Computed values

- BiCu3Te4 (No. 139): DFT (PBEsol) bulk modulus K 69 GPa
- Ag3Al2GaSe6 (C2): DFT (PBEsol) bulk modulus K 61 GPa
- Zn2Ge2P2SbAs (No. 1): DFT (PBEsol) bulk modulus K 70 GPa
- NaLaBi2O6 (R3): SevenNet-0 (machine-learned potential) bulk modulus K 74 GPa
- WTiN (No. 74): DFT (PBEsol) bulk modulus K 272 GPa
- Ag3AuSc4 (No. 123): PET-OMat-S (machine-learned potential) bulk modulus K 82 GPa
- CaY2Zn2Au (I4mm): DFT (PBEsol) bulk modulus K 61 GPa
- gallium vanadate (GaVO4) (No. 82): PET-OMAD-S (machine-learned potential) bulk modulus K 10 GPa
- NiMo (No. 123): DFT-LDA bulk modulus K 278 GPa
- Al2Cu2NiRhHf2 (No. 115): PET-OMat-S (machine-learned potential) bulk modulus K 150 GPa
- In4Ti3ZrSc4 (No. 12): PET-OMat-S (machine-learned potential) bulk modulus K 79 GPa
- HgAcO6I (No. 149): MACE-MPA-0 (machine-learned potential) bulk modulus K 98 GPa